Simulation summary

Within r2SCAN + SOC, Bi3W2SbO12 [P1] is found to have a undoped carriers of each sign (900 K) of 1.3e+15 per cm³. Within r2SCAN + SOC, PdBaTe [I4_1md] (remark: The undoped crystal's own electrons and holes change the coefficient by 10 μV/K or more up to 10¹⁸ per cm³ at 600 K and up to 10¹⁹ at 900 K, and the second set's often at heavier doping and lower temperature too. Those values hang on the gap, and on giving electrons and holes the same relaxation time. r2SCAN usually makes a gap too narrow. HSE06 gives these bands a gap of 1.08 eV) is found to have a undoped carriers of each sign (300 K) of 1.4e+14 per cm³.